compound	theory	remark	result
P-4m2 AlGaAs2(100) [zincblende (110)] on Pnma Ca3SiO(100)	r²SCAN+rVV10 with HSE06 band edges	-	valence band offset E_v(AlGaAs₂) − E_v(Ca₃SiO) -0.85 eV; conduction band offset E_c(AlGaAs₂) − E_c(Ca₃SiO) 0.34 eV
P42/mbc SeO2(100) on I41/amd HfSiO4(110)	r²SCAN+rVV10 with HSE06 band edges	-	valence band offset E_v(SeO₂) − E_v(HfSiO₄) -0.05 eV; conduction band offset E_c(SeO₂) − E_c(HfSiO₄) -2.33 eV
I-42m Cu2CdSnTe4(001) on Ibam SiS2(010)	r²SCAN+rVV10 with HSE06 band edges	-	valence band offset E_v(Cu₂CdSnTe₄) − E_v(SiS₂) 2.62 eV; conduction band offset E_c(Cu₂CdSnTe₄) − E_c(SiS₂) -0.74 eV
MgSe(100) [Fm3̄m]/ScAlN₂(010) [Pmc2₁] [wurtzite (10-10)] heterointerface	r²SCAN+rVV10 with HSE06 band edges	-	valence band offset E_v(MgSe) − E_v(ScAlN₂) -0.10 eV; conduction band offset E_c(MgSe) − E_c(ScAlN₂) -1.78 eV
BaSnO₃(100) [Pm3̄m]/ZrO₂(001) [P4₂/nmc] heterointerface	r²SCAN+rVV10 with HSE06 band edges	-	valence band offset E_v(BaSnO₃) − E_v(ZrO₂) 1.11 eV; conduction band offset E_c(BaSnO₃) − E_c(ZrO₂) -2.00 eV
Sr₂TiO₄(001) [I4/mmm]/Na₂S(111) [Fm3̄m] heterointerface	r²SCAN+rVV10 with HSE06 band edges	-	valence band offset E_v(Sr₂TiO₄) − E_v(Na₂S) 0.00 eV; conduction band offset E_c(Sr₂TiO₄) − E_c(Na₂S) -0.05 eV
LaCrO₃(110) [Pnma]/NaRhO₂(0001) [R3̄m] heterointerface	r²SCAN+rVV10 with HSE06 band edges	-	valence band offset E_v(LaCrO₃) − E_v(NaRhO₂) -1.19 eV; conduction band offset E_c(LaCrO₃) − E_c(NaRhO₂) -0.03 eV
I4mm Pb2ZrTiO6(100) [perovskite (110)] on Fd-3m Si(100)	r²SCAN+rVV10 with HSE06 band edges	-	valence band offset E_v(Pb₂ZrTiO₆) − E_v(Si) -2.21 eV
InP(110) [F4̄3m]/GaAs(110) [F4̄3m] heterointerface	HSE06	-	valence band offset E_v(InP) − E_v(GaAs) -0.32 eV
MgTe₂(100) [Pa3̄]/CdP₂(010) [Pna2₁] heterointerface	r²SCAN+rVV10 with HSE06 band edges	-	valence band offset E_v(MgTe₂) − E_v(CdP₂) -0.13 eV; conduction band offset E_c(MgTe₂) − E_c(CdP₂) -0.51 eV
RbPrSe₂(101̄4) [R3̄m]/Ga₂AsP(112) [P4̄m2] [zincblende (110)] heterointerface	r²SCAN+rVV10 with HSE06 band edges	4f levels left out	valence band offset E_v(RbPrSe₂) − E_v(Ga₂AsP) -0.66 eV; conduction band offset E_c(RbPrSe₂) − E_c(Ga₂AsP) 0.09 eV
Fm-3m GeTe(100) on I-42m Cu2HgSiTe4(001)	r²SCAN+rVV10 with HSE06 band edges	-	valence band offset E_v(GeTe) − E_v(Cu₂HgSiTe₄) 0.31 eV; conduction band offset E_c(GeTe) − E_c(Cu₂HgSiTe₄) -0.10 eV